* zinc-blende CdTe in F-43m, vacancy of Cd next to a vacancy of Cd, charge -2, atom: Cd with 3 Te at 2.76 to 2.79 Å, 5.1 Å from the defect: r²SCAN ΔSCF (remark: such values missed their lab check, which had only other elements) core-level Cd 3d binding-energy shift (relative to the perfect crystal) 0.17 eV, initial-state part of the Cd 3d shift (relative to the perfect crystal) 0.11 eV, final-state (screening) part of the Cd 3d shift (relative to the perfect crystal) 0.06 eV